- reaction Ru(CH2CHCHCH2)(PhEt)* → Ru(CH2CHCHCH2)* + PhEt* on Ru(0001) precovered with 7.5 NH per nm², 1.59 nm² cell, PhEt: ethylbenzene: optB88-vdW//rev-vdW-DF2 (remark: the same calculation in rev-vdW-DF2 missed its lab check on clean surfaces' barriers; an adsorbate's ring lies on the surface, and has nearly left its metal; the layer has a lower arrangement that the search missed; the saddle has no imaginary mode on a rigid slab) activation barrier from the adsorbed reactant 0.02 eV
- Rh(acac)(CO)* → Rh(CO)* + acac* on Rh(100), acac: acetylacetonate: r2SCAN+rVV10//rev-vdW-DF2 (remark: the same calculation in rev-vdW-DF2 missed its lab check) activation barrier from the adsorbed reactant 0.75 eV